* β-pyrochlore CsOs2O6: HSEsol Os spin magnetic moment m_s 1.00 μ_B
* rutile OsO2: vdW-DF2 Os spin magnetic moment m_s 0.00 μ_B